Sr2PtTeO6 in C2/m was studied in GGA-PBEsol, where its mean atomic volume equals 15.9 Å³/atom.
Within GGA-PBEsol, Cd₂SiMoO₇ in Cm (uniaxially strained by -3% along [010]) is found to have a mean atomic volume of 13.6 Å³/atom.